Calculated properties

Q: What does r²SCAN give for Ag6ClLuO8 in Fm-3m, No. 225?
A: The volume per atom is 15.0 A^3/atom.

Q: What does r²SCAN give for MoO3-II in P21/m?
A: The r2SCAN band gap without spin-orbit coupling is 2.33 eV.
Experimentally, MoO3 (Pnma) has a band gap of 2.9 eV (direct).

Q: What does r2SCAN+rVV10 give for AgF12Sb2 in P-1, No. 2?
A: The bulk modulus divided by modulus of rigidity is 2.29, the vl is 2.85 km/s, the transverse wave speed cT is 1.50 km/s, the mean sound speed is 1.68 km/s, the characteristic Debye temperature Θ is 209 K and the theoretical minimum κL is 0.57 W/m-K.

Q: What does r²SCAN give for Ca2AuGa3Al4 in P-4m2?
A: The density of states at the Fermi energy is 0.21 per eV per atom.